Calculated properties

hydroxylated h-La2O3(0001) with 10.0 OH nm⁻², surface O atom (bonded to 2 H and 2 La; donating an H bond to O; 0.2 Å below the adsorbate-free surface's top heavy atom) beside reacted Cl2 (split into 2 × Cl (on La)), coverage 0.83 per nm² | r2SCAN ΔSCF on r2SCAN+rVV10 geometries (remark: its lab check passed, but had no case like this; one of several forms of this termination; the surface is metastable, as it has a lower form; the substrate's O line converged slowly; other products may be lower) | initial-state part of the O 1s shift (relative to the substrate's own line): 2.78 eV
(101) face of alpha-cristobalite SiO2 carrying 4.9 hydroxyls per square nanometre as single silanols, O atom (in C4H10AlO3; bonded to 2 O) of the adsorbed product of the step O-AlEt2* + O3 → O-AlEt(CH2CH2-OOOH)* (earlier: AlEt3 monomer binds at O-H and loses Et as C2H6), coverage 0.61 per nm² | r2SCAN ΔSCF on r2SCAN+rVV10 geometries (remark: not checked against measurements; the product may have lower forms) | initial-state part of the O 1s shift (relative to O bonded to 2 O in gaseous O3): -5.01 eV
zircon-type hafnium silicate, (F_O + Vac_Hf) complex, charge -1, atom: O with 1 O at 1.49 Å and 1 Si at 1.70 Å, 1.9 Å from the defect | r2SCAN ΔSCF (remark: such values missed their lab check) | initial-state part of the O 1s shift (relative to the perfect crystal): 1.82 eV
monoclinic hafnium oxide, (In_Hf + Cu_i) complex, charge +2, atom: O with 1 Cu at 1.82 Å, 2 Hf at 2.15 to 2.22 Å and 1 In at 2.27 Å, 1.8 Å from the defect | r2SCAN ΔSCF (remark: such values missed their lab check) | initial-state part of the O 1s shift (relative to the same site in the perfect crystal): 1.67 eV
bare Mo(110) slab, O atom (bonded to C and Si) of intact adsorbed (3-aminopropyl)triethoxysilane, coverage 0.65 per nm² | r2SCAN ΔSCF on r2SCAN+rVV10 geometries (remark: not checked against measurements) | initial-state part of the O 1s shift (relative to O bonded to C and Si in gaseous APTES, after adding the adsorbate-free surface's work function): 1.92 eV
non-crystalline Al2O3 layer over a non-crystalline InGaZnO4 underlayer, O atom (bonded to 1 H at 0.98 Å, 1 Zn at 1.96 Å and 1 Ga at 1.99 Å; bonded to the added H; 1.7 Å into the amorphous InGaZnO4 from the interface) at Cu on Ga's site with added H (charge 0; spin moment 1 μB; 1.5 Å into the amorphous InGaZnO4 from the interface) in a stack | PBEsol ΔSCF on HSE06 geometries (remark: atoms' shifts narrowly missed their lab check; one small model of the interface; includes a wider rearrangement of the stack) | initial-state part of the O 1s shift (relative to the mean line inside the amorphous InGaZnO4 without the defect): 0.50 eV | final-state (screening) part of the O 1s shift (relative to the mean line inside the amorphous InGaZnO4 without the defect): 0.90 eV
bare α-Al2O3(0001), surface O atom (bonded to Al, and to W of the adsorbate; 0.5 Å above the adsorbate-free surface's top heavy atom) beside the adsorbed product of the step WF5* → WF4* + F* (earlier: WF6 dissociates at its bond to F), coverage 0.73 per nm² | r2SCAN ΔSCF on r2SCAN+rVV10 geometries (remark: its lab check passed, but had no case like this; the product may have lower forms) | initial-state part of the O 1s shift (relative to the substrate's own line): 2.99 eV
hydroxylated (001) surface of anatase TiO2 with 4.7 terminal OH groups per nm², surface O atom (bonded to 2 Ti, and to O of the adsorbate; 2.0 Å below the adsorbate-free surface's top heavy atom) beside adsorbed atomic O, coverage 0.78 per nm² | r2SCAN ΔSCF on r2SCAN+rVV10 geometries (remark: the real surface's full reconstruction is left out; a bond of the surface opens) | initial-state part of the O 1s shift (relative to the substrate's own line): 1.74 eV